{"compound": "hexagonal Li₄Mn₃Sn₂O₉", "space_group": "P6₃cm", "method": "r²SCAN+U", "total magnetic moment per atom [μB per atom]": 0.00}
{"compound": "orthorhombic InAsSe₃", "space_group": "Fdd2", "method": "r²SCAN+rVV10", "total magnetic moment per atom [μB per atom]": 0.00}
{"compound": "Be2V(PO4)2", "space_group": "P-3c1", "method": "r²SCAN+U", "total magnetic moment per atom [μB per atom]": 0.00}
{"compound": "monoclinic Zn₂Sb₂S₅", "space_group": "C2/c", "method": "r²SCAN+rVV10", "total magnetic moment per atom [μB per atom]": 0.00}
{"compound": "Fe3Co5NiGe3", "space_group": "P3m1", "method": "r2SCAN", "total magnetic moment per atom [μB per atom]": 1.47}
{"compound": "monoclinic MgNiGe₃As₄", "space_group": "P2₁", "method": "r²SCAN+rVV10", "total magnetic moment per atom [μB per atom]": 0.00}
{"compound": "monoclinic NiFe₂Cl₆", "space_group": "C2/m", "method": "r²SCAN+U+rVV10", "total magnetic moment per atom [μB per atom]": 0.00}
{"compound": "orthorhombic PuCuHg", "space_group": "Imma", "method": "r2SCAN", "total magnetic moment per atom [μB per atom]": 0.00}
{"compound": "Zn2CoMnO4", "space_group": "Pc", "method": "r²SCAN+U", "total magnetic moment per atom [μB per atom]": 0.00}
{"compound": "Fe3TcO8", "space_group": "C2", "method": "r2SCAN", "total magnetic moment per atom [μB per atom]": 0.00}
{"compound": "monoclinic Li₃Mg₂Hf₂O₆N", "space_group": "C2/m", "method": "r2SCAN", "total magnetic moment per atom [μB per atom]": 0.00}
{"compound": "triclinic BaAgZnO₃", "space_group": "P1", "method": "r2SCAN", "total magnetic moment per atom [μB per atom]": 0.00}
{"compound": "Cu2Be2GeO5", "space_group": "P21/m", "method": "r²SCAN+rVV10", "total magnetic moment per atom [μB per atom]": 0.00}
{"compound": "cubic Y₃ZrH₈", "space_group": "Pm3̄m", "method": "r2SCAN", "total magnetic moment per atom [μB per atom]": 0.00}
{"compound": "hexagonal Na₂OsF₇", "space_group": "P6₃mc", "method": "r2SCAN", "total magnetic moment per atom [μB per atom]": 0.00}
{"compound": "β-SnSe", "space_group": "Cmcm", "method": "vdW-DF3-opt2", "total magnetic moment per atom [μB per atom]": 0.00}
{"compound": "cubic Ba₃Sc₂Ir₂O₁₂", "space_group": "Pn3̄m", "method": "r2SCAN", "total magnetic moment per atom [μB per atom]": 0.00}
{"compound": "V2SiO6", "space_group": "P1", "method": "r²SCAN+U", "remark": "the magnetic order is undecided", "total magnetic moment per atom [μB per atom]": 0.22}
{"compound": "chalcopyrite ZnGeAs2", "space_group": "I-42d", "method": "r2SCAN", "total magnetic moment per atom [μB per atom]": 0.00}
{"compound": "orthorhombic GdScUO₆", "space_group": "Pmmn", "method": "r2SCAN", "total magnetic moment per atom [μB per atom]": 0.00}
{"compound": "1T-TiSe₂", "method": "r²SCAN+D4", "total magnetic moment per atom [μB per atom]": 0.00}
{"compound": "monoclinic V₃AlBi", "space_group": "Pm", "method": "r²SCAN+rVV10", "total magnetic moment per atom [μB per atom]": 0.00}
{"compound": "hexagonal BaPdSc₂O₆", "space_group": "P6₃/mcm", "method": "r2SCAN", "total magnetic moment per atom [μB per atom]": 0.00}
{"compound": "Zn3As2", "space_group": "R-3", "method": "r2SCAN", "total magnetic moment per atom [μB per atom]": 0.00}
{"compound": "orthorhombic Zn₂Al₂PN₅", "space_group": "Cmc2₁", "method": "r²SCAN+rVV10", "total magnetic moment per atom [μB per atom]": 0.00}
{"compound": "hexagonal Mn₂Rh₁₂P₇", "space_group": "P6̄", "method": "r2SCAN", "total magnetic moment per atom [μB per atom]": 0.47}
{"compound": "rhombohedral Cu₄FeAl₃O₈", "space_group": "R3̄m", "method": "r²SCAN+U", "total magnetic moment per atom [μB per atom]": 0.00}
{"compound": "perovskite MgGeO₃", "method": "r2SCAN", "total magnetic moment per atom [μB per atom]": 0.00}
{"compound": "monoclinic Ag₃InGeO₅", "space_group": "P2₁/m", "method": "r2SCAN", "total magnetic moment per atom [μB per atom]": 0.00}
{"compound": "monoclinic SnAs₂O₅", "space_group": "C2/c", "method": "r²SCAN+rVV10", "total magnetic moment per atom [μB per atom]": 0.00}
{"compound": "pseudobrookite-type Sc₂TiO₅", "method": "r²SCAN+U", "total magnetic moment per atom [μB per atom]": 0.00}
{"compound": "Li3Nb3Mo4B20", "space_group": "Immm", "method": "r2SCAN", "total magnetic moment per atom [μB per atom]": 0.00}